Ag2ZnSiSO3 [Pc, #7] by DFT-LDA (remark: doubtful: it includes the strain energy of another functional's geometry) -> alloy formation enthalpy from the Pc parent compounds Ag2ZnSiO4 and Ag2ZnSiS4 3.269 meV per atom
w-BN [P63mc], neutral N vacancy, 48-atom cell by r2SCAN meta-GGA -> mean radial displacement of the defect's first coordination shell (positive outward) 0.023 angstrom, greatest distance moved by any host atom 0.109 angstrom
4H-BaRuO3 [P6_3/mmc, #194], V_Ru^0 defect, 40-atom supercell by DFT (PBEsol) -> mean radial displacement of the defect's first coordination shell (positive outward) 0.144 angstrom, greatest distance moved by any host atom 0.383 angstrom
CdHgSe2 [P3m1, #156], (11-20) facet, d_slab = 6.5 Å by DFT (PBEsol) -> calculated bandgap energy 1.36 eV
wurtzite MgTe [P6_3mc, #186], (10-10) facet, d_slab = 12.0 Å by DFT-LDA -> electron affinity χ 3.92 eV
Bi2SbGaTe6 [Cm, #8] by PET-OMat-S (machine-learned potential) (remark: doubtful: it includes the strain energy of another functional's geometry) -> enthalpy of formation -0.17 eV atom⁻¹
YIn3, (111) surface slab, around 10 angstroms thick, outermost indium swapped out for aluminum by DFT (PBEsol) -> mean distance to the closest neighbouring atom 3.018 angstrom, thickness d from the bottommost to the topmost atom 7.728 angstrom, shortest interatomic distance between a substituted site and the remainder of the film 3.104 angstrom
Hf4ZrN5 [Cm, #8], V_Hf^0 defect (site 2 of 4), 30-site supercell, all Δμ = 0 relative to the elemental phases by DFT (PBEsol) -> formation enthalpy 3.33 eV
CoNi3Si8 [Pm-3m, #221], Ni_Si^0 defect, 24-site supercell, all Δμ = 0 relative to the elemental phases by PET-OMat-S (machine-learned potential) -> formation enthalpy 0.23 eV
orthorhombic PtSi, In_Si defect, 25% In substitution by DFT (PBEsol) -> density of electronic states g(E) within roughly 0.4 eV on either side of the Fermi level 0.227 states/eV per atom
CrMoCN [P3m1] by SevenNet-l3i5 (machine-learned potential) -> softest optical mode frequency at q = 0 (negative if unstable) 123.2 cm-1
delafossite PdCoO2, (11-20) facet, d_slab = 8.6 Å by DFT (PBE) -> density of electronic states g(E) within roughly 0.2 eV on either side of the Fermi level 0.535 states/eV per atom